DFT results

Task: estimate the r2SCAN result for a neutral tellurium-on-manganese antisite defect (next to 6 Te and 1 Ti) in CrMn$_2$Te$_6$Ti [R3, no. 146] (30-atom cell, from the pure elements).
Answer: E$_f$ 2.1 eV

Q: What does r2SCAN give for rhodium on a lattice site in fcc Cu (1 in 27) (remark: doubtful)?
A: The DOS near E$_F$ (about ±0.4 eV) is 0.279 states/eV per atom.

Task: estimate the LDA result for In$_4$Rh [P4/mmm, no. 123].
Answer: bulk modulus B$_0$ 77 GPa

Task: estimate the r2SCAN+D3(BJ) result for substitutional gallium on the germanium site in Cl$_3$GeK [P2$_1$/m, no. 11] (1 in 6).
Answer: total spin magnetic moment of the cell 1 Bohr magnetons and largest single-site spin moment (m$_{max}$) 0.275 Bohr magnetons

Q: What does r2SCAN give for a neutral hydrogen interstitial defect in Ir$_3$Sc$_5$ [P6$_3$/mcm, no. 193] (32-atom cell)?
A: The DOS near E$_F$ (about ±0.4 eV) is 0.720 states/eV per atom.

Task: estimate the r2SCAN result for a neutral vacancy on the arsenic sublattice (4-fold site) in As$_3$AuLa$_2$Rh$_4$ [P$\bar{4}$m2, no. 115] (30-atom cell, from the pure elements).
Answer: E$_f$ 1.9 eV

Q: What does HSE06 give for substitutional antimony on the bismuth site in BiCl$_6$Li$_2$Rb [R$\bar{3}$, no. 148] (1 in 4)?
A: The substitution energy E$_{sub}$ is 0.7 eV.

Q: What does HSE06 give for the (100) surface of TiGeO4 [C2/m] (9.3 Å film)?
A: The calculated band-gap energy is 3.7 eV.